DFT results

When gaseous CH3CH2CHNH2 is calculated with ωB97M-V//ωB97X-D3(BJ) (remark: not checked against measurements; the ion is at best metastable), the adiabatic electron affinity is -0.36 eV. When gaseous Si2Br6 (name: hexabromodisilane) is calculated with ωB97M-V//ωB97X-D3(BJ) (remark: not checked against measurements), the adiabatic electron affinity is 1.52 eV and the vertical detachment energy of the anion is 2.81 eV. We ran CCSD(T)//ωB97X-D3(BJ) on gaseous GeH2(PMe3) (name: dihydrido(trimethylphosphine)germanium) (remark: not checked against measurements; the ion is at best metastable; a dipole-bound anion wouldn't show in this basis) and found that its EA_ad (anion is a loosely bound fragment complex) is -0.13 eV. We ran B2GP-PLYP-D3(BJ)//ωB97X-D3(BJ) on gaseous WCp(CO) (name: carbonyl(cyclopentadienyl)tungsten) (remark: not checked against measurements; a ground state's spin is unsure; the ion may have a lower form) and found that its adiabatic electron affinity is 1.44 eV.